[transition-state theory on rev-vdW-DF2//r2SCAN+rVV10] bare TiN(100) surface, reaction Ru(tmm)(CO)3 → Ru(tmm)(CO)2* + CO* (Ru(tmm)(CO)3 = tricarbonyl(trimethylenemethane)ruthenium) at a full inhibitor layer of butylsilane (bound by SiH3(nBu) → SiC4H11* + ½ H2; 5.6 per nm²), surface cell area 1.78 nm², p = 10 Pa (remark: not checked against measurements; from a constrained structure, not a true saddle; with estimated vibrations): log10 of the reaction probability at 250 °C = -60.5
[transition-state theory on optB88-vdW//r2SCAN+rVV10] methylated a-SiO2 slab modeling SiOCH, bearing 2.8 Si-CH3 groups and 1.4 OH groups per nm², reaction O-[C3H9Si]* + NiCp2 → O-Ni(C5H5)* + [C3H9Si]C5H5 (NiCp2 = bis(cyclopentadienyl)nickel) at a full inhibitor layer of (dimethylamino)trimethylsilane (bound by SiMe3(NMe2) + H* → SiC3H9* + C2H7N; 0.7 per nm²), surface cell area 1.45 nm², p = 10 Pa (remark: not checked against measurements; an unconfirmed saddle; its electronic state is in doubt; one patch of a glass that a learned potential made; the separated products may be too high; the slab may have a lower form; with estimated vibrations): log10 of the net turnover frequency in s⁻¹ at 150 °C, neglecting competing reactions = -24.0, log10 of the net turnover frequency in s⁻¹ at 250 °C, neglecting competing reactions = -19.4, log10 of the net turnover frequency in s⁻¹ at 350 °C, neglecting competing reactions = -16.3
[transition-state theory on r2SCAN+rVV10] bare platinum(111), reaction C4H9S* → C4H9* + S* at a full inhibitor layer of butanethiol (bound by BuSH → C4H9S* + ½ H2; 5.4 per nm²), 1.67 nm² supercell (remark: this method missed its lab check on layers' densities and losses; the loss may only thin the layer; the product can fall back, so it assumes a further step that takes 1 s; the products may lie far above their lowest places; the reference surface relaxed to a lower form; with estimated vibrations): log10 of the net turnover frequency in s⁻¹ at 150 °C, neglecting competing reactions = -0.2, log10 of the net turnover frequency in s⁻¹ at 250 °C, neglecting competing reactions = -0.2, log10 of the net turnover frequency in s⁻¹ at 350 °C, neglecting competing reactions = -0.3, log10 of the net turnover frequency in s⁻¹ at 450 °C, neglecting competing reactions = -0.3
[transition-state theory on rev-vdW-DF2//r2SCAN+rVV10] amorphous HfO2 with 6.7 OH per nm², HfCl4 adsorbed on a full inhibitor layer of trichloro(propyl)silane (bound by Si(nPr)Cl3 + H* → SiC3H7Cl2* + HCl; 2.5 per nm²), less one molecule per cell,, 1.19 nm² cell, gas at 10 Pa (remark: not checked against measurements; one patch of a glass that a learned potential made; with estimated vibrations): base-10 logarithm of the equilibrium fractional coverage of the intact adsorbate at 250 °C, without reactions = -0.3
[transition-state theory on rev-vdW-DF2//r2SCAN+rVV10] native-oxide model for ruthenium consisting of a disordered RuO2 layer on Ru(0001) with 3.8 OH per square nanometre, reaction O-H* + Ru(EtCp)2 → O-Ru(EtCp)* + EtCpH (Ru(EtCp)2 = bis(ethylcyclopentadienyl)ruthenium) at a full inhibitor layer of aniline (bound by aniline + OH* → C6H6N* + H2O; 3.8 per nm²), less one molecule per cell,, surface cell area 1.57 nm², p = 10 Pa (remark: not checked against measurements; its electronic state is in doubt; one patch of a glass that a learned potential made; with estimated vibrations): log10 of the net turnover frequency in s⁻¹ at 150 °C, neglecting competing reactions = -15.8, log10 of the net turnover frequency in s⁻¹ at 250 °C, neglecting competing reactions = -13.1, log10 of the net turnover frequency in s⁻¹ at 350 °C, neglecting competing reactions = -11.3
[r2SCAN+rVV10] bare Ru(10-10), reaction RuO4 → RuO3* + O*, 0.92 nm² cell (remark: not checked against measurements; other bonds change too; r2SCAN+rVV10's magnetism here may be an artefact): E(adsorbed products) − E(separated reactants) = -7.50 eV
[transition-state theory on r2SCAN+rVV10] amorphous Ta2O5 surface with an OH density of 4.7 nm⁻² and chemisorbed O-Ru(EtCp)* formed when Ru(EtCp)(dmpd) reacts at O-H* and releases Hdmpd, H2 adsorbed, 1.27 nm² supercell (remark: not checked against measurements; a bond of the adsorbed molecule is much longer than in the gas; one patch of a glass that a learned potential made; the precursor's own reaction is doubtful; the slab has a lower form): Arrhenius parameter E_a of molecular desorption at 250 °C = 0.42 eV, log10 of the pre-exponential factor for molecular desorption in s⁻¹ at 250 °C = 15.5, lg(k_des/s⁻¹), molecular desorption, T = 150 °C = 10.5, lg(k_des/s⁻¹), molecular desorption, T = 250 °C = 11.5, lg(k_des/s⁻¹), molecular desorption, T = 350 °C = 12.1, lg(k_des/s⁻¹), molecular desorption, T = 450 °C = 12.6
[transition-state theory on HSE06-D3(BJ)//r2SCAN+rVV10] hydroxylated wurtzite ZnO(0001), with 5.6 bridging OH per nm², tetrakis(ethylmethylamido)hafnium adsorbed, 1.08 nm² cell, gas at 10 Pa (remark: not checked against measurements; includes a rearrangement of the surface; the polar slab has an unscreened field): base-10 logarithm of the equilibrium fractional coverage of the intact adsorbate at 250 °C, without reactions = 0.0
[r2SCAN+rVV10] amorphous MoO3 slab with a surface OH density of 4.1 per nm², modeling the native oxide on molybdenum, reaction [C6H6N]* + Ru(tmm)(CO)3 → [C6H6N]Ru(tmm)(CO)2* + CO (Ru(tmm)(CO)3 = tricarbonyl(trimethylenemethane)ruthenium) at a full inhibitor layer of aniline (bound by aniline + OH* → C6H6N* + H2O; 2.7 per nm²), less one molecule per cell,, 1.46 nm² supercell (remark: not checked against measurements; one patch of a glass that a learned potential made): E(adsorbed products) − E(separated reactants) = 0.67 eV, ΔE_rxn (separated reactants → separated products) = 0.91 eV
[transition-state theory on r2SCAN+rVV10] amorphous WO3 with 4.1 OH per nm² (a model of tungsten's native oxide), carrying the product of O-H* + RuCpEt(CO)2 → O-Ru(C5H5)(CO)2* + C2H6, reaction Ru(C5H5)(CO)2* + H2 → RuH(C5H5)(CO)2* + H* (with that H on an atom that held the fragment, and then RuC7H6O2 leaves to the gas), surface cell area 1.46 nm², p = 10 Pa (remark: not checked against measurements; an upper limit; one patch of a glass that a learned potential made; the precursor's own reaction is doubtful): log10 of the net turnover frequency in s⁻¹ at 150 °C, neglecting competing reactions = -9.6, log10 of the net turnover frequency in s⁻¹ at 250 °C, neglecting competing reactions = -7.0, log10 of the net turnover frequency in s⁻¹ at 350 °C, neglecting competing reactions = -5.3, log10 of the net turnover frequency in s⁻¹ at 450 °C, neglecting competing reactions = -4.0
[transition-state theory on r2SCAN+rVV10] bare Mo(110), reaction Si(OH)(OtBu)3 → Si(OH)(OtBu)2* + OtBu* (Si(OH)(OtBu)3 = tris(tert-butoxy)(hydroxy)silane) at a full inhibitor layer of butanethiol (bound by BuSH → C4H9S* + ½ H2; 5.9 per nm²), 1.54 nm² cell, gas at 10 Pa (remark: not checked against measurements; a structure isn't fully relaxed; a surface atom is drawn up, over an unknown barrier; from a constrained structure, not a true saddle; with estimated vibrations): log10(ν / s⁻¹) of the reaction out of the adsorbed state at 250 °C = 11.8, log10 k_fwd (k_fwd in s⁻¹, adsorbed reactant) at 250 °C = -88.5
[r2SCAN+rVV10] bare copper(111), triisobutylaluminium adsorbed, 1.48 nm² supercell: shortest aluminum–copper distance, from the molecule to the surface = 2.73 Å, relative lengthening of the molecule's most elongated Al-C bond upon adsorption = 3 %, total Bader charge of the adsorbed molecule = 0.01 e
[transition-state theory on r2SCAN+rVV10 (no better than guessing on published processes)] (2×1)-reconstructed Si0.5Ge0.5(100) with every dimer atom capped by one H, versus a-SiO2 bearing 4.1 OH nm⁻², initial uptake of bis(cyclopentadienyl)ruthenium with no inhibitor, precursor gas at 10 Pa (remark: this method missed its lab check on sticking probabilities; first steps on ideal surfaces, not a film's selectivity; one patch of a glass that a learned potential made; the slab has a lower form; this approach missed its lab check on selectivity): decimal logarithm of the uptake-rate ratio H:SiGe to SiO2 at 150 °C = -0.1, decimal logarithm of the uptake-rate ratio H:SiGe to SiO2 at 250 °C = -0.9, decimal logarithm of the uptake-rate ratio H:SiGe to SiO2 at 350 °C = -1.3
[transition-state theory on r2SCAN+rVV10] bare tungsten(110), tricarbonyl(trimethylenemethane)ruthenium adsorbed on a full inhibitor layer of butanal (bound by butanal → C4H7O* + ½ H2; 4.0 per nm²), less one molecule per cell,, 1.48 nm² supercell (remark: not checked against measurements; it binds more strongly between the inhibitors; with estimated vibrations): log10 of the pre-exponential factor for molecular desorption in s⁻¹ at 250 °C = 20.3, lg(k_des/s⁻¹), molecular desorption, T = 150 °C = 6.7, lg(k_des/s⁻¹), molecular desorption, T = 250 °C = 9.3, lg(k_des/s⁻¹), molecular desorption, T = 350 °C = 11.1
[transition-state theory on ωB97M-V//r2SCAN+rVV10] amorphous Si3N4 with 4.3×10¹⁴ cm⁻² NH2 and 4.3×10¹⁴ cm⁻² NH, Mo(CO)6 adsorbed on a full inhibitor layer of octylphosphonic acid (bound by OctPO3H2 + NH2* → PC8H18O3* + NH3; 4.3 per nm²), 1.16 nm² supercell (remark: not checked against measurements; one patch of a glass that a learned potential made; the slab has a lower form; with estimated vibrations): Arrhenius parameter E_a of molecular desorption at 250 °C = 0.42 eV, lg(k_des/s⁻¹), molecular desorption, T = 150 °C = 11.4, lg(k_des/s⁻¹), molecular desorption, T = 250 °C = 12.3, lg(k_des/s⁻¹), molecular desorption, T = 350 °C = 13.0
[rev-vdW-DF2//r2SCAN+rVV10] uncovered cubic TaN(100) in a distorted form, Mo(C6H6)2 adsorbed, 1.54 nm² supercell (remark: not checked against measurements; a lower, reacted state exists; a structure isn't fully relaxed; its electronic state is in doubt; the ideal slab's distortion is peculiar to this cell): E_ads of the molecule (negative = bound) = -0.85 eV
[transition-state theory on ωB97M-V//r2SCAN+rVV10] adsorbate-free amorphous Al2O3, bis(ethylcyclopentadienyl)ruthenium adsorbed on a full inhibitor layer of aniline (bound by aniline → C6H6N* + H*; 2.7 per nm²), surface cell area 1.11 nm², p = 10 Pa (remark: not checked against measurements; one patch of a glass that a learned potential made; with estimated vibrations): base-10 logarithm of the equilibrium fractional coverage of the intact adsorbate at 250 °C, without reactions = -0.4
[rev-vdW-DF2//r2SCAN+rVV10] wurtzite-type CoO(0001) surface with a bridging OH coverage of 5.7 nm⁻² (model of the native oxide of Co), reaction [C2H3O2]* + MoCl5 → Cl* + [C2H3O2]MoCl4* at a full inhibitor layer of acetic acid (bound by AcOH + OH* → C2H3O2* + H2O; 5.7 per nm²), 1.40 nm² supercell (remark: not checked against measurements; from a constrained structure, not a true saddle; its electronic state is in doubt; the top may be a constrained point on the way into the layer; this method nearly closes the oxide's gap): apparent barrier (transition state vs. separated reactants) = 0.49 eV